Relaxed structures from a DFT study of Al on Zr's site next to Ti on Hf's site in HfZrO4 (Pc)

They can include metastable forms and reference structures, such as a clean host or a free molecule. Learned potentials proposed many of the starting structures, and made any amorphous part.

A periodic cell (AlHf23O96TiZr23, charge -2, net moment 1 μB), relaxed in DD-r2SCAN (20.5% exact exchange):
144
Lattice="-5.2573 -10.0683 5.0593 -5.2122 5.0342 -10.1186 5.2723 -5.0342 -10.1186" pbc="T T T"
Zr -0.105 -1.202 -17.684
O -1.366 -4.851 -16.404
O -1.368 0.19 -16.427
O -0.672 -2.194 -15.885
Hf -2.391 -1.182 -15.186
Hf -2.359 -6.213 -15.109
Hf 0.231 -3.909 -15.132
O -3.759 -5.208 -13.897
O -3.77 -0.189 -13.939
O -1.161 0.17 -13.907
O -1.043 -4.961 -13.848
O -4.516 -7.898 -13.36
O -4.525 -2.873 -13.36
O 0.748 -2.809 -13.41
O -1.89 -2.193 -13.389
O -1.872 -7.195 -13.293
Zr -2.736 1.175 -12.654
Zr -2.738 -8.884 -12.622
Zr -5.369 -6.221 -12.634
Zr -2.719 -3.873 -12.631
Zr 2.489 -3.924 -12.624
Zr -0.115 -1.197 -12.64
Al -0.316 -6.303 -12.475
O 1.017 -5.21 -11.655
O -4.014 -10.242 -11.359
O -1.397 -9.898 -11.351
O -4.032 -5.221 -11.355
O -1.456 -4.912 -11.37
O -3.994 -0.187 -11.4
O -1.375 0.182 -11.368
O 3.832 -4.894 -11.323
O -0.711 -2.229 -10.865
O -3.307 2.192 -10.856
O -3.329 -7.89 -10.817
O -5.926 -7.21 -10.822
O -0.707 -7.212 -10.844
O -3.319 -2.857 -10.829
O 1.909 -2.888 -10.826
O -5.94 -2.182 -10.833
Hf 0.19 -3.973 -10.217
Hf -2.435 -11.264 -10.093
Hf -5.054 -8.899 -10.107
Hf 0.187 -8.851 -10.086
Hf -2.454 -6.214 -10.106
Hf -5.058 -3.856 -10.111
Hf -2.412 -1.185 -10.122
Hf -5.049 1.161 -10.138
Ti 2.915 -6.26 -10.04
O 1.424 -5.249 -8.963
O -1.198 -4.846 -8.867
O -3.795 -0.19 -8.888
O -6.422 0.185 -8.856
O -1.162 0.169 -8.862
O -3.794 -10.23 -8.845
O -1.181 -9.882 -8.835
O -3.806 -5.216 -8.826
O 4.075 -4.859 -8.823
O -6.405 -4.849 -8.837
O -4.515 2.173 -8.366
O -1.902 -12.254 -8.31
O -4.53 -7.893 -8.293
O 0.688 -7.926 -8.251
O -7.132 -7.207 -8.309
O -1.907 -7.207 -8.314
O 3.351 -7.219 -8.285
O -4.525 -2.859 -8.318
O 0.716 -2.89 -8.341
O -7.15 -2.171 -8.328
O -1.914 -2.159 -8.305
Zr 2.466 -3.903 -7.651
Zr -0.14 -11.249 -7.575
Zr -2.757 -8.886 -7.568
Zr 2.482 -8.893 -7.568
Zr -5.372 -6.194 -7.551
Zr -0.141 -6.204 -7.611
Zr -7.985 -3.842 -7.552
Zr -2.765 -3.845 -7.572
Zr -5.384 -1.175 -7.596
Zr -0.113 -1.213 -7.597
Zr -2.765 1.177 -7.596
O 1.237 -5.229 -6.358
O -4.019 -0.186 -6.376
O -4.013 -10.262 -6.301
O 1.222 -10.26 -6.289
O -1.403 -9.895 -6.296
O -9.263 -5.215 -6.297
O -4.019 -5.19 -6.261
O -6.639 -4.856 -6.288
O -1.39 -4.847 -6.324
O -1.374 0.204 -6.317
O -3.342 2.221 -5.854
O -0.716 -12.272 -5.766
O -3.327 -7.867 -5.763
O 1.912 -7.889 -5.756
O -5.949 -7.224 -5.765
O -0.716 -7.208 -5.766
O 1.931 -2.859 -5.799
O -3.324 -2.828 -5.769
O -5.959 -2.199 -5.805
O -0.676 -2.196 -5.807
O -8.559 -2.853 -5.726
Hf -2.447 -11.276 -5.054
Hf -5.054 -8.893 -5.05
Hf 0.18 -8.889 -5.05
Hf 0.198 -3.869 -5.072
Hf -2.406 -1.15 -5.076
Hf 0.165 -13.952 -5.039
Hf -7.676 -6.206 -5.041
Hf -2.443 -6.164 -5.027
Hf -5.039 -3.776 -4.953
O -3.613 0.01 -3.979
O -3.804 -10.249 -3.792
O -1.189 -9.896 -3.789
O -9.046 -5.217 -3.784
O -1.164 -4.855 -3.813
O -6.422 -4.842 -3.768
O -1.1 0.161 -3.77
O -3.793 -5.119 -3.732
O -1.925 -12.248 -3.253
O -4.536 -7.88 -3.259
O -7.146 -7.203 -3.257
O -1.934 -7.198 -3.253
O 0.728 -2.861 -3.289
O -1.896 -2.161 -3.301
O -4.584 -2.677 -3.18
Zr -2.772 -8.889 -2.521
Zr -5.388 -6.2 -2.49
Zr -0.163 -6.207 -2.539
Zr -0.149 -1.199 -2.492
Zr -2.82 -3.705 -2.426
O -4.023 -10.255 -1.251
O -1.427 -4.865 -1.268
O -1.421 -9.882 -1.243
O -4.057 -5.187 -1.215
O -0.731 -2.261 -0.786
O -3.347 -7.866 -0.73
O -5.956 -7.219 -0.696
O -3.327 -2.843 -0.603
Hf -2.456 -11.256 0.011
Hf -5.06 -8.903 0.021
Hf -2.468 -6.188 0
O -3.781 -10.236 1.276
O -3.829 -5.225 1.288
O -4.54 -7.894 1.823

A periodic cell (AlHf23O96TiZr23, charge -3, net moment 2 μB), relaxed in DD-r2SCAN (20.5% exact exchange):
144
Lattice="-5.2573 -10.0683 5.0593 -5.2122 5.0342 -10.1186 5.2723 -5.0342 -10.1186" pbc="T T T"
Zr -0.135 -1.19 -17.696
O -1.363 -4.843 -16.405
O -1.368 0.2 -16.413
O -0.648 -2.171 -15.836
Hf -2.387 -1.183 -15.184
Hf -2.359 -6.21 -15.112
Hf 0.233 -3.904 -15.127
O -3.761 -5.209 -13.898
O -3.763 -0.194 -13.927
O -1.161 0.174 -13.901
O -1.049 -4.954 -13.849
O -4.509 -7.89 -13.35
O 0.748 -2.821 -13.39
O -1.896 -2.188 -13.371
O -1.875 -7.19 -13.289
O -4.528 -2.881 -13.347
Zr -2.736 1.176 -12.652
Zr -2.747 -8.883 -12.625
Zr -5.372 -6.226 -12.637
Zr -2.718 -3.878 -12.632
Zr 2.503 -3.936 -12.617
Zr -0.115 -1.201 -12.639
Al -0.314 -6.308 -12.466
O 1.045 -5.231 -11.628
O -4.011 -10.243 -11.362
O -1.397 -9.899 -11.353
O -4.024 -5.223 -11.357
O -1.439 -4.917 -11.378
O 3.961 -4.793 -11.401
O -3.994 -0.188 -11.398
O -1.369 0.18 -11.37
O -0.706 -2.227 -10.855
O -3.328 -7.895 -10.809
O -5.918 -7.205 -10.809
O -0.713 -7.215 -10.838
O -3.314 -2.863 -10.823
O 1.925 -2.898 -10.815
O -5.938 -2.185 -10.828
O -3.288 2.177 -10.842
Hf 0.198 -3.975 -10.205
Hf -2.436 -11.267 -10.094
Hf -5.054 -8.907 -10.108
Hf 0.187 -8.871 -10.092
Hf -2.452 -6.214 -10.109
Ti 2.855 -6.212 -10.074
Hf -5.059 -3.858 -10.114
Hf -2.414 -1.182 -10.124
Hf -5.06 1.175 -10.148
O 1.338 -5.235 -8.89
O -1.229 -4.83 -8.872
O -3.802 -0.194 -8.888
O -6.433 0.197 -8.863
O -1.168 0.177 -8.872
O -3.799 -10.238 -8.846
O -1.194 -9.893 -8.828
O -3.818 -5.222 -8.829
O -6.407 -4.845 -8.837
O 4.063 -4.787 -8.801
O 0.718 -2.86 -8.356
O -4.525 2.178 -8.369
O -1.902 -12.261 -8.303
O -4.532 -7.9 -8.285
O -7.129 -7.2 -8.304
O -1.913 -7.202 -8.311
O -4.533 -2.86 -8.318
O -7.154 -2.164 -8.324
O -1.923 -2.15 -8.306
O 0.677 -7.932 -8.248
O 3.349 -7.199 -8.178
Zr 2.459 -3.912 -7.654
Zr -0.141 -11.252 -7.565
Zr -2.756 -8.888 -7.569
Zr 2.475 -8.878 -7.569
Zr -5.368 -6.193 -7.555
Zr -0.146 -6.192 -7.612
Zr -7.981 -3.845 -7.556
Zr -2.77 -3.844 -7.579
Zr -5.39 -1.165 -7.602
Zr -0.118 -1.204 -7.605
Zr -2.776 1.182 -7.605
O -4.023 -0.183 -6.377
O -4.01 -10.266 -6.303
O 1.224 -10.259 -6.287
O -1.404 -9.888 -6.293
O -9.214 -5.24 -6.303
O -4.011 -5.194 -6.267
O 1.237 -5.231 -6.332
O -6.619 -4.846 -6.291
O -1.391 -4.845 -6.33
O -1.377 0.206 -6.337
O -3.324 -7.867 -5.76
O -5.942 -7.217 -5.761
O -0.714 -7.208 -5.754
O 1.935 -2.858 -5.798
O -3.327 -2.829 -5.779
O -5.958 -2.191 -5.806
O -0.674 -2.198 -5.825
O -3.336 2.212 -5.847
O -0.696 -12.234 -5.728
O 1.916 -7.898 -5.731
O -8.555 -2.854 -5.731
Hf 0.167 -13.966 -5.056
Hf -5.051 -8.893 -5.055
Hf 0.202 -3.863 -5.065
Hf -2.406 -1.147 -5.088
Hf -2.442 -11.278 -5.043
Hf 0.179 -8.889 -5.048
Hf -7.675 -6.201 -5.049
Hf -2.439 -6.16 -5.025
Hf -5.036 -3.773 -4.96
O -3.615 0.001 -3.974
O -3.806 -10.235 -3.797
O -1.191 -9.886 -3.784
O -9.057 -5.215 -3.792
O -1.148 -4.873 -3.824
O -6.43 -4.836 -3.773
O -1.107 0.144 -3.814
O -3.797 -5.114 -3.739
O -4.54 -7.881 -3.256
O -7.155 -7.198 -3.254
O 0.746 -2.86 -3.298
O -1.886 -2.177 -3.336
O -1.941 -12.22 -3.226
O -1.94 -7.197 -3.246
O -4.592 -2.667 -3.195
Zr -2.77 -8.889 -2.519
Zr -5.394 -6.2 -2.5
Zr -0.161 -6.207 -2.538
Zr -0.154 -1.188 -2.498
Zr -2.829 -3.687 -2.41
O -4.024 -10.258 -1.256
O -1.426 -4.88 -1.278
O -1.418 -9.882 -1.24
O -4.062 -5.243 -1.22
O -0.715 -2.278 -0.839
O -3.337 -7.882 -0.718
O -5.959 -7.223 -0.696
O -3.373 -2.927 -0.639
Hf -2.456 -11.258 0.009
Hf -5.061 -8.904 0.014
Hf -2.475 -6.186 -0.006
O -3.78 -10.231 1.268
O -3.841 -5.235 1.286
O -4.548 -7.903 1.831

A periodic cell (AlHf23O96TiZr23, charge -1), relaxed in r2SCAN:
144
Lattice="-5.2808 -10.1022 5.078 -5.2348 5.0511 -10.1561 5.2962 -5.0511 -10.1561" pbc="T T T"
Zr -0.097 -1.205 -17.761
O -1.375 0.193 -16.491
O -1.424 -4.866 -16.444
O -0.682 -2.221 -15.971
Hf -2.397 -1.187 -15.255
Hf -2.361 -6.238 -15.156
Hf 0.223 -3.938 -15.213
O -3.777 -0.196 -13.992
O -1.152 0.157 -13.959
O -3.742 -5.212 -13.944
O -0.971 -5.034 -13.893
O -1.873 -2.226 -13.466
O -4.528 -7.914 -13.415
O -4.529 -2.882 -13.405
O 0.763 -2.891 -13.435
O -1.871 -7.232 -13.339
Zr 2.534 -3.943 -12.754
Zr -2.746 -8.918 -12.666
Zr -5.377 -6.23 -12.677
Zr -2.707 -3.884 -12.665
Zr -0.097 -1.22 -12.697
Zr -2.733 1.174 -12.705
Al -0.305 -6.358 -12.517
O 1.154 -5.33 -11.617
O -4.036 -10.275 -11.399
O -1.396 -9.939 -11.393
O -4.023 -5.24 -11.384
O -1.394 -4.937 -11.42
O 3.872 -4.883 -11.411
O -4.002 -0.187 -11.444
O -1.371 0.176 -11.403
O -0.697 -7.255 -10.878
O -5.948 -7.242 -10.872
O -3.311 -2.865 -10.87
O 1.937 -2.915 -10.878
O -5.948 -2.184 -10.866
O -0.702 -2.243 -10.914
O -3.331 2.214 -10.916
O -3.331 -7.916 -10.843
Hf 0.205 -3.954 -10.251
Hf 2.826 -6.236 -10.181
Hf -2.416 -1.18 -10.158
Hf -5.056 1.168 -10.178
Hf -2.442 -11.301 -10.144
Hf -5.071 -8.926 -10.141
Hf 0.178 -8.922 -10.143
Hf -2.443 -6.234 -10.138
Hf -5.061 -3.864 -10.139
O 1.437 -5.249 -8.967
O -3.807 -10.293 -8.875
O -1.18 -9.917 -8.868
O -6.406 -4.865 -8.864
O -1.181 -4.855 -8.893
O 4.087 -4.872 -8.89
O -3.802 -0.184 -8.942
O -6.449 0.21 -8.888
O -1.159 0.182 -8.862
O -3.794 -5.229 -8.846
O -1.901 -12.302 -8.358
O 0.712 -2.889 -8.373
O -7.189 -2.172 -8.372
O -1.911 -2.169 -8.356
O -4.539 2.197 -8.414
O -4.552 -7.924 -8.327
O 0.698 -7.933 -8.327
O -7.151 -7.233 -8.348
O -1.919 -7.227 -8.336
O 3.333 -7.214 -8.348
O -4.53 -2.861 -8.339
Zr -0.131 -11.287 -7.599
Zr -2.772 -8.921 -7.601
Zr 2.487 -8.919 -7.599
Zr -5.379 -6.209 -7.562
Zr -0.15 -6.236 -7.621
Zr 2.484 -3.876 -7.647
Zr -8.002 -3.848 -7.582
Zr -2.758 -3.837 -7.597
Zr -5.412 -1.166 -7.636
Zr -0.137 -1.215 -7.588
Zr -2.785 1.157 -7.585
O -4.151 -0.08 -6.469
O 1.235 -5.234 -6.374
O -4.032 -10.304 -6.321
O 1.207 -10.281 -6.311
O -1.422 -9.924 -6.314
O -9.302 -5.222 -6.315
O -4.038 -5.125 -6.274
O -6.677 -4.881 -6.31
O -1.406 -4.854 -6.331
O -1.467 0.11 -6.272
O -0.713 -12.305 -5.783
O -3.357 -7.871 -5.803
O 1.901 -7.892 -5.799
O -5.97 -7.25 -5.777
O -0.723 -7.234 -5.785
O -8.591 -2.848 -5.754
O 1.935 -2.85 -5.816
O -5.982 -2.211 -5.84
O -0.687 -2.2 -5.779
O -3.362 2.24 -5.85
O -3.288 -2.691 -5.726
Hf 0.191 -13.975 -5.062
Hf -2.459 -11.318 -5.076
Hf -5.074 -8.935 -5.065
Hf 0.184 -8.917 -5.064
Hf -7.708 -6.232 -5.056
Hf -2.455 -6.195 -5.053
Hf 0.199 -3.885 -5.084
Hf -5.065 -3.756 -4.958
Ti -2.345 -1.227 -5.005
O -3.536 -0.081 -4.093
O -3.811 -10.286 -3.803
O -1.177 -9.928 -3.798
O -9.081 -5.224 -3.797
O -3.808 -5.157 -3.765
O -1.178 -4.858 -3.816
O -6.44 -4.849 -3.79
O -1.07 0.157 -3.775
O -1.929 -12.278 -3.259
O -4.548 -7.911 -3.279
O -7.192 -7.226 -3.263
O -1.937 -7.22 -3.27
O 0.729 -2.884 -3.293
O -1.903 -2.147 -3.327
O -4.599 -2.719 -3.172
Zr -2.78 -8.92 -2.528
Zr -5.421 -6.241 -2.522
Zr -0.151 -6.232 -2.547
Zr -2.818 -3.779 -2.503
Zr -0.095 -1.189 -2.527
O -1.422 -4.862 -1.27
O -4.056 -10.278 -1.247
O -1.415 -9.911 -1.239
O -4.067 -5.23 -1.238
O -0.745 -2.22 -0.758
O -3.353 -7.894 -0.726
O -5.993 -7.277 -0.727
O -3.345 -2.89 -0.658
Hf -2.445 -11.285 0.015
Hf -5.086 -8.934 0.023
Hf -2.473 -6.21 -0.009
O -3.775 -10.278 1.287
O -3.842 -5.241 1.284
O -4.563 -7.924 1.826

A periodic cell (AlHf23O96TiZr23, charge -2, net moment 1 μB), relaxed in r2SCAN:
144
Lattice="-5.2808 -10.1022 5.078 -5.2348 5.0511 -10.1561 5.2962 -5.0511 -10.1561" pbc="T T T"
Zr -0.099 -1.206 -17.75
O -1.377 -4.867 -16.46
O -1.377 0.192 -16.481
O -0.676 -2.207 -15.945
Hf -2.368 -6.236 -15.167
Hf 0.232 -3.924 -15.19
Hf -2.398 -1.187 -15.246
O -3.78 -0.193 -13.993
O -1.159 0.171 -13.957
O -3.768 -5.226 -13.948
O -1.034 -4.985 -13.898
O 0.749 -2.82 -13.464
O -4.537 -7.924 -13.411
O -4.548 -2.885 -13.41
O -1.9 -2.202 -13.443
O -1.881 -7.219 -13.346
Zr -2.748 -8.915 -12.671
Zr -5.391 -6.242 -12.682
Zr -2.731 -3.884 -12.679
Zr 2.504 -3.938 -12.669
Zr -0.112 -1.201 -12.688
Zr -2.745 1.177 -12.705
Al -0.322 -6.321 -12.528
O 1.012 -5.22 -11.706
O -4.036 -10.276 -11.397
O -1.408 -9.931 -11.389
O -4.054 -5.239 -11.392
O -1.467 -4.93 -11.411
O 3.84 -4.921 -11.352
O -4.013 -0.19 -11.441
O -1.384 0.182 -11.406
O -3.344 -7.914 -10.856
O -5.952 -7.237 -10.86
O -0.71 -7.238 -10.887
O -3.334 -2.864 -10.867
O 1.916 -2.895 -10.863
O -5.967 -2.193 -10.871
O -0.715 -2.241 -10.905
O -3.323 2.202 -10.898
Hf 0.192 -3.988 -10.259
Hf -2.419 -1.19 -10.161
Hf -5.068 1.159 -10.18
Hf -2.445 -11.304 -10.132
Hf -5.076 -8.929 -10.145
Hf 0.187 -8.878 -10.125
Ti 2.949 -6.286 -10.066
Hf -2.466 -6.235 -10.144
Hf -5.081 -3.869 -10.15
O 1.437 -5.271 -9.002
O -3.805 -10.266 -8.877
O -1.18 -9.912 -8.867
O -3.818 -5.237 -8.856
O -6.427 -4.863 -8.867
O -1.197 -4.859 -8.901
O -3.807 -0.194 -8.921
O -6.447 0.192 -8.888
O -1.161 0.171 -8.893
O 4.1 -4.862 -8.844
O -4.548 -2.87 -8.35
O 0.717 -2.901 -8.373
O -7.185 -2.176 -8.359
O -4.54 2.18 -8.404
O -1.915 -12.293 -8.342
O 0.689 -7.954 -8.284
O -4.554 -7.921 -8.324
O -7.166 -7.23 -8.342
O -1.918 -7.229 -8.346
O 3.359 -7.234 -8.32
O -1.924 -2.165 -8.338
Zr 2.478 -3.918 -7.683
Zr -0.141 -11.288 -7.606
Zr -2.767 -8.915 -7.597
Zr 2.492 -8.924 -7.597
Zr -5.394 -6.215 -7.579
Zr -0.14 -6.223 -7.644
Zr -8.019 -3.855 -7.581
Zr -2.776 -3.857 -7.602
Zr -5.407 -1.179 -7.627
Zr -0.11 -1.219 -7.627
Zr -2.776 1.181 -7.627
O 1.241 -5.247 -6.381
O -4.042 -0.186 -6.397
O -4.034 -10.297 -6.32
O 1.223 -10.294 -6.309
O -1.412 -9.93 -6.315
O -9.311 -5.233 -6.316
O -4.041 -5.207 -6.277
O -6.675 -4.875 -6.307
O -1.399 -4.864 -6.345
O -1.384 0.207 -6.334
O -3.358 2.233 -5.878
O -0.722 -12.321 -5.789
O -3.342 -7.889 -5.782
O 1.919 -7.912 -5.777
O -5.976 -7.252 -5.783
O -0.72 -7.236 -5.787
O 1.94 -2.865 -5.819
O -3.338 -2.833 -5.791
O -5.985 -2.21 -5.825
O -0.678 -2.206 -5.827
O -8.598 -2.859 -5.745
Hf 0.168 -14 -5.057
Hf -2.456 -11.315 -5.074
Hf -5.075 -8.924 -5.07
Hf 0.18 -8.917 -5.071
Hf -7.709 -6.23 -5.062
Hf 0.202 -3.883 -5.095
Hf -2.415 -1.155 -5.097
Hf -2.454 -6.183 -5.047
Hf -5.058 -3.785 -4.968
O -3.621 0.012 -3.996
O -3.815 -10.286 -3.805
O -1.188 -9.927 -3.802
O -9.08 -5.237 -3.797
O -6.444 -4.857 -3.781
O -1.162 -4.869 -3.828
O -1.098 0.167 -3.776
O -3.802 -5.136 -3.742
O -1.938 -12.284 -3.264
O -4.56 -7.908 -3.272
O -7.181 -7.226 -3.27
O -1.946 -7.221 -3.266
O 0.728 -2.874 -3.305
O -1.907 -2.164 -3.317
O -4.605 -2.683 -3.195
Zr -0.163 -6.228 -2.552
Zr -2.783 -8.919 -2.532
Zr -5.409 -6.221 -2.501
Zr -0.145 -1.207 -2.505
Zr -2.83 -3.711 -2.433
O -4.045 -10.289 -1.251
O -1.437 -4.886 -1.271
O -1.432 -9.915 -1.243
O -4.08 -5.201 -1.213
O -0.738 -2.282 -0.795
O -3.363 -7.888 -0.732
O -5.982 -7.246 -0.696
O -3.341 -2.843 -0.603
Hf -2.466 -11.295 0.009
Hf -5.082 -8.933 0.02
Hf -2.479 -6.21 -0.002
O -3.792 -10.274 1.282
O -3.841 -5.244 1.295
O -4.563 -7.922 1.829

A periodic cell (AlHf23O96TiZr23, charge -3, net moment 2 μB), relaxed in r2SCAN:
144
Lattice="-5.2808 -10.1022 5.078 -5.2348 5.0511 -10.1561 5.2962 -5.0511 -10.1561" pbc="T T T"
Zr -0.13 -1.199 -17.765
O -1.374 -4.86 -16.46
O -1.374 0.201 -16.47
O -0.659 -2.191 -15.907
Hf -2.369 -6.234 -15.171
Hf 0.235 -3.921 -15.186
Hf -2.394 -1.186 -15.244
O -3.772 -0.198 -13.982
O -1.159 0.174 -13.951
O -3.769 -5.227 -13.947
O -1.036 -4.983 -13.899
O -4.534 -7.92 -13.403
O -4.55 -2.891 -13.399
O 0.748 -2.832 -13.445
O -1.904 -2.199 -13.428
O -1.887 -7.216 -13.341
Zr -2.758 -8.916 -12.674
Zr -5.395 -6.248 -12.685
Zr -2.73 -3.888 -12.68
Zr 2.519 -3.948 -12.664
Zr -0.112 -1.206 -12.687
Zr -2.745 1.179 -12.703
Al -0.321 -6.325 -12.52
O 1.045 -5.247 -11.679
O -4.031 -10.279 -11.401
O -1.407 -9.931 -11.391
O -4.046 -5.241 -11.394
O -1.45 -4.935 -11.419
O 3.958 -4.832 -11.418
O -4.014 -0.19 -11.438
O -1.38 0.181 -11.408
O -0.717 -7.24 -10.881
O -3.329 -2.869 -10.862
O 1.931 -2.904 -10.854
O -5.965 -2.195 -10.865
O -0.71 -2.241 -10.896
O -3.309 2.191 -10.886
O -3.343 -7.918 -10.849
O -5.944 -7.232 -10.848
Hf 0.201 -3.992 -10.25
Hf -5.081 -3.87 -10.153
Hf -2.421 -1.187 -10.163
Hf -5.08 1.172 -10.189
Hf -2.445 -11.305 -10.134
Hf -5.075 -8.938 -10.149
Hf 0.189 -8.892 -10.127
Hf -2.465 -6.235 -10.148
Ti 2.903 -6.244 -10.084
O -3.809 -10.273 -8.878
O -1.193 -9.922 -8.861
O 1.359 -5.277 -8.945
O -3.828 -5.242 -8.858
O -6.429 -4.859 -8.868
O -1.226 -4.844 -8.906
O -3.813 -0.199 -8.922
O -6.456 0.202 -8.893
O -1.167 0.178 -8.903
O 4.076 -4.796 -8.832
O -4.555 -2.87 -8.351
O 0.717 -2.88 -8.391
O -7.188 -2.17 -8.355
O -4.545 2.18 -8.407
O -1.915 -12.3 -8.336
O 0.676 -7.962 -8.277
O -4.556 -7.928 -8.316
O -7.164 -7.224 -8.337
O -1.925 -7.226 -8.345
O -1.932 -2.156 -8.337
O 3.357 -7.216 -8.245
Zr 2.469 -3.929 -7.689
Zr -0.14 -11.289 -7.597
Zr -2.767 -8.918 -7.598
Zr 2.487 -8.907 -7.598
Zr -5.391 -6.214 -7.582
Zr -0.147 -6.213 -7.643
Zr -8.015 -3.859 -7.586
Zr -2.781 -3.856 -7.608
Zr -5.413 -1.17 -7.633
Zr -0.114 -1.212 -7.636
Zr -2.786 1.186 -7.636
O 1.241 -5.25 -6.358
O -4.045 -0.184 -6.398
O -1.385 0.209 -6.353
O -4.031 -10.3 -6.322
O 1.226 -10.296 -6.305
O -1.413 -9.922 -6.312
O -9.265 -5.256 -6.324
O -4.034 -5.211 -6.281
O -6.656 -4.865 -6.31
O -1.401 -4.861 -6.349
O -3.352 2.224 -5.87
O -0.703 -12.287 -5.755
O -3.34 -7.889 -5.779
O 1.922 -7.918 -5.755
O -5.972 -7.247 -5.781
O -0.72 -7.235 -5.774
O -8.595 -2.861 -5.75
O 1.943 -2.864 -5.819
O -3.342 -2.833 -5.801
O -5.985 -2.203 -5.826
O -0.675 -2.208 -5.844
Hf 0.169 -14.015 -5.075
Hf -2.45 -11.318 -5.063
Hf -5.071 -8.923 -5.075
Hf 0.181 -8.917 -5.07
Hf -7.708 -6.225 -5.07
Hf 0.205 -3.878 -5.089
Hf -2.414 -1.151 -5.11
Hf -2.45 -6.178 -5.043
Hf -5.055 -3.783 -4.973
O -3.622 0.004 -3.992
O -3.818 -10.272 -3.811
O -1.189 -9.917 -3.798
O -9.093 -5.235 -3.807
O -6.452 -4.851 -3.786
O -1.147 -4.886 -3.838
O -1.105 0.153 -3.817
O -3.806 -5.129 -3.743
O -1.899 -2.177 -3.351
O -4.564 -7.907 -3.269
O -7.188 -7.219 -3.267
O -1.952 -7.219 -3.258
O 0.743 -2.875 -3.311
O -1.953 -12.257 -3.239
O -4.615 -2.671 -3.207
Zr -0.161 -6.227 -2.551
Zr -2.782 -8.919 -2.53
Zr -5.413 -6.216 -2.508
Zr -0.152 -1.197 -2.51
Zr -2.84 -3.687 -2.41
O -4.045 -10.291 -1.258
O -1.437 -4.896 -1.278
O -1.429 -9.914 -1.24
O -4.083 -5.242 -1.213
O -0.732 -2.289 -0.837
O -3.355 -7.9 -0.722
O -5.984 -7.247 -0.696
O -3.381 -2.897 -0.622
Hf -2.466 -11.298 0.006
Hf -5.083 -8.933 0.013
Hf -2.485 -6.206 -0.005
O -3.791 -10.269 1.273
O -3.85 -5.252 1.296
O -4.57 -7.93 1.835
